Simulation summary

formula; symmetry; system; method; result
IrC2; Immm; on the lattice of IrB2; HSE06; "density of states within about 0.4 eV of the Fermi level 0.340 states/eV per atom; highest zone-centre vibration of the computed cell 1071 cm⁻¹"
MgGa2Se4; R-3m; -; rVV10; lowest optical phonon at the zone centre (negative if imaginary) 33.85 cm⁻¹